Calculated properties

Crystal & Symmetry & System & Functional & Remark & Result \\
\hline
single In adatom at a square-microfacet (A-type) step on the Ir(111) surface & - & - & transition-state theory on PBEsol with r2SCAN+rVV10's prefactor & the same calculation in r2SCAN+rVV10 missed its lab check on barriers & periphery-diffusion hopping rate per path along the foot of the step at 25 °C 6400 s⁻¹; periphery-diffusion hopping rate per path along the foot of the step at 100 °C 360000 s⁻¹; periphery-diffusion hopping rate per path along the foot of the step at 250 °C 3.5e+07 s⁻¹; periphery-diffusion hopping rate per path along the foot of the step at 400 °C 4.5e+08 s⁻¹ \\
amorphous Ga-Zn-O with Ga:Zn = 5:1 & - & O atom (of a hydroxyl; neighbours Ga at 1.86 Å (which has 5 O), Ga at 1.94 Å (5 O); H at 0.997 Å; 1.0 Å from the defect) at interstitial H (charge +1; as a hydroxyl; nearest metals Ga at 2.3 Å, Ga at 2.3 Å, Ga at 2.5 Å, Ga at 3.3 Å and Ga at 3.3 Å) & r2SCAN ΔSCF & a learned potential made the glass; without the cell's charged background, about 0.2 eV higher per unit of positive charge & O 1s binding energy relative to the average for oxygen in the defect-free film 1.13 eV \\
wurtzite gallium nitride & No. 186 & pair made of As at the N position and Fe at the Ga position, charge +2, spin 5/2, about Cs symmetry, nucleus: Ga with 3 N at 1.89 to 1.90 Å and 1 As at 2.42 Å, 4.0 Å from the atom with the most spin, mean of 2 alike & HSE06 hybrid DFT & a state with opposed spins is lower; not HSE06's ground state; the isotropic part lacks core polarization & isotropic hyperfine parameter a(⁶⁹Ga) -16.5 MHz; ⁶⁹Ga anisotropic hyperfine parameter b (A∥ = a + 2b) 3.74 MHz \\
MgSe₈Zn₇ & No. 216 & Re at the Zn position, an ordered alloy, on the 4b site with 4 Se neighbours at a mean 2.47 Å & HSE06 hybrid DFT & - & minimum Re–Se interatomic distance in charge state 0 2.57 Å; distance of the Re atom from the lattice site, charge 0 0.01 Å \\
Al2SbAs & P-4m2 & interstitial Co, an ordered alloy & DD-RSH-CAM & a lower state may be missing; a further charge may be stable; this method missed its lab check & lowest thermodynamically stable charge state 0.00 e \\
surface-fluorinated (1̄11)-oriented monoclinic HfO₂ (fluorine areal density 18.3 nm⁻²) & - & surface Hf atom (bonded to 3 O and 4 F, and to C of the adsorbate; 2.2 Å below the adsorbate-free surface's top heavy atom) beside intact adsorbed AlMe3, coverage 0.76 per nm² & r2SCAN on r2SCAN+rVV10 geometries & the surface is metastable, as it has a lower form; partly dissociated, with a bond stretched by over 18%; at best metastable, as a reacted form is lower; a bond of the surface opens & ground-state partial charge on Hf from Bader analysis 2.64 e \\
gaseous Ni(NMe2) & - & name: (dimethylamido)nickel & binary-encounter-Bethe (BEB) theory on G0W0 levels//ωB97X-D3(BJ) & not checked against measurements & total electron-impact ionization cross section at 50 eV 12.9 Å²; total electron-impact ionization cross section at 70 eV 13.8 Å²; total electron-impact ionization cross section at 100 eV 13.8 Å²; total electron-impact ionization cross section at 200 eV 11.7 Å²; total electron-impact ionization cross section at 500 eV 7.45 Å²; total electron-impact ionization cross section at 1000 eV 4.71 Å² \\
aluminum antimonide & No. 216 & Br at the Sb position, with the pure elements as reservoirs & rev-vdW-DF2 with HSE06 band edges & not checked against measurements & energy of defect formation with the Fermi level at the gap centre 1.08 eV; defect charge state q (E_F at midgap) 0.00 e \\
C vacancy near the interface of SiO₂ on the (11̄00) face of 4H-SiC & - & 1.2 Å into the 4H-SiC from interface 2, at a site bonded to 4 Si & TASK & one site in one model; the carrier is trapped on other atoms nearby; involves a charge that breaks a bond of the interface's own; the same calculation in HSE06 missed its lab check & defect level (0/-2) above E_V of 4H-SiC 2.39 eV \\
hydroxylated monoclinic ZrO2(-111), with 4.5 bridging OH per nm² & - & surface Zr atom (bonded to 6 O and H; 1.8 Å below the adsorbate-free surface's top heavy atom) beside intact adsorbed SiH2(NHtBu)2, coverage 0.75 per nm² & PBEsol ΔSCF on r2SCAN+rVV10 geometries & its lab check passed, but had no case like this; its calibration, in a metal, may not carry over; a bond of the surface opens; less sure for a transition metal in a compound & binding energy E_b of the zirconium 3d5/2 level with respect to the vacuum level of the surface without adsorbates (calibrated to one measured line) 185.83 eV \\
La-doped polar orthorhombic HfO₂ (Pca2₁) with La on 6.25% of cation sites and charge-compensating vacancies on 1.56% of O sites & - & (001) film at -1% biaxial strain, one quasi-random Hf30La2O63 cell, uniform polarization reversal through the tetragonal structure & r2SCAN+rVV10 & the tetragonal structure is distorted & mean anion displacement between the two polarization states, relative to the cations 0.535 Å; Z* of an anion averaged over its travel -1.99 e \\
InGaZnO4 & P2/m & Mg on Zn's site next to Zn on Ga's site, with its cations ordered, net spin 1 μB at charge 0 and 0 μB at charge -1 & DD-r2SCAN + one-dimensional multiphonon theory with HSE06 coupling & the carrier changes its orbital on the way; from an extrapolated curve; near or past the s-wave limit, so it only shows fast capture; such values missed their lab check badly, and real capture can be far faster & direct multiphonon hole capture cross-section at room temperature, charge state -1 1.8e-13 cm² \\
low-cristobalite SiO₂(101) with 4.9 Si-H per square nanometre & - & etch step (*O)3SiH + HF(g) + H2O(g) → (*O)2SiHF + *OH + H2O(g) (HF breaking the Si-O back bond, with H2O as the proton's relay), 1.63 nm² cell & rev-vdW-DF2//r2SCAN+rVV10 & not checked against measurements; a better way to the gas may need less & E_des of the gaseous product 0.49 eV \\
amorphous Ga2O3 & - & Ga atom (bonded to 4 O; 3.78 Å from the defect) at an O vacancy (charge +2; the missing O was bonded to 2 Ga; nearest metals Ga at 2.5 Å, Ga at 2.9 Å, Ga at 3.2 Å, Ga at 3.4 Å and Ga at 3.6 Å) & LAK on r2SCAN geometries & such values missed their lab check; a learned potential made the glass; includes a lasting rearrangement of the glass & ⁷¹Ga C_Q -17.4 MHz \\
gas-phase dissociative ionization e⁻ + MoCpCl2 → MoCl2 + Cp⁺ + 2 e⁻ & - & - & CCSD(T)//ωB97X-D3(BJ) & not checked against measurements & thermochemical onset at 0 K 12.34 eV \\
amorphous In-Zn-O with In:Zn = 2:1 & - & O atom (bonded to 2 In and 2 Zn at 1.98 to 2.26 Å), defect-free, quenched sample 6 & LAK on r2SCAN geometries & such values missed their lab check; a learned potential made the glass & nuclear quadrupole coupling constant C_Q of ¹⁷O -3.44 MHz \\
rutile germanium dioxide & - & pair made of Sb at the Ge position and a Ge vacancy, charge -2, spin 1/2, about C1 symmetry, nucleus: O with 3 Ge at 1.86 to 1.92 Å, 2.56 Å from the atom with the most spin & HSE06 hybrid DFT & - & smallest-magnitude principal value of the ¹⁷O hyperfine tensor -0.05 MHz; ¹⁷O A-tensor eigenvalue of intermediate magnitude -0.40 MHz; ¹⁷O HFC principal value A_ii (greatest in magnitude) -12.6 MHz; core spin-polarisation contribution to A_iso(¹⁷O) 2.98 MHz \\
β-Si3N4(0001) with 6.0 NH2 and 6.0 NH per nm² & - & band of the antisymmetric Si-N stretch of NH2 bonded to two Si (one mode per cell) at the reacting site after the step N-MoCl4* + NH3 → N-MoCl3(NH2)* + HCl (earlier: MoCl5 binds at N-H and loses Cl as HCl; one surface proton had also moved), 1.5 nm² cell & DFT (PBEsol) & such values missed their lab check in r2SCAN+rVV10; the product may have lower forms; less sure, as it couples to atoms that were held & vibrational frequency in the harmonic approximation 734 1/cm \\
clean ZrN(100) surface & - & ordered monolayer of the phosphonic acid C18H39O3P (R-PO(OH)2 → RPO3H* + ½ H2, R = octadecyl), 3.18 molecules per nm², 1 per cell & rev-vdW-DF2 & this kind of calculation missed its lab check & monolayer thickness (top atom of the uncoated surface to top atom of the molecules, excluding H) 16.6 Å \\
4H-silicon carbide & - & pair made of vanadium at the Si position and a C vacancy, on the hexagonal site of C and the quasi-cubic site of Si, net spin 0 μB at charge -1 and 1 μB at charge -2, in a metastable form at charge -1 & DD-r2SCAN & may be a broken-symmetry spin state; such barriers missed their lab check, and real ones can be far lower & Marcus activation energy for electron capture by the defect in charge state -1 0.23 eV; hole capture barrier from Marcus theory (initial charge state -2) 2.26 eV \\
SrF2 & Fm-3m & fluorite-type structure, in tension along [110], other stresses relaxed & r2SCAN meta-GGA & past the first instability in r2SCAN & transverse strain along [001] at 30% tensile strain -1.8 %; transverse strain along [001] at 32.5% tensile strain -1.6 % \\
Si dangling bond (backed by two Si and one O) with added OH near the interface of SiO2 on Si0.75Ge0.25(001) strained to Si & - & 0.8 Å into the Si0.75Ge0.25 from interface 2 & r2SCAN meta-GGA & one site in one model; this method missed its lab check & O-H bond length, charge state 0 0.970 Å; harmonic O-H stretch frequency at charge 0 3532 1/cm; anharmonic oxygen-hydrogen stretching wavenumber, charge 0 3261 1/cm; harmonic vibrational frequency of the O-D stretch, charge 0 2571 1/cm; anharmonic ν(O-D), q = 0 2428 1/cm \\
N-site O at the (101̄2) twin boundary in TaN (WC structure type) & - & one solute atom per 0.69 nm² & r2SCAN meta-GGA & not checked against measurements & Rice-Wang strengthening energy per solute atom (positive = strengthening, negative = embrittling), solute in its most stable site on either fracture surface -1.36 eV; work of separation with solute minus that without, per area (solute at the most stable site of either fracture surface) -0.32 J/m2; energy to transfer the solute from a substitutional site in bulk TaN to its most stable site on either fracture surface -2.63 eV \\
In-Ga-Zn oxide (amorphous, 1:4:1 metal atomic ratio) & - & O atom (bonded to 1 In, 2 Ga and 1 Zn; 3.31 Å from the defect) at an O vacancy (charge 0; the missing O was bonded to 1 In, 1 Ga and 1 Zn; nearest metals Ga at 1.5 Å, In at 1.8 Å, Zn at 2.5 Å, Ga at 3.3 Å and Ga at 3.5 Å) & HSE06 on r2SCAN geometries & such values missed their lab check; a learned potential made the glass & nuclear quadrupole coupling constant C_Q of ¹⁷O 1.93 MHz \\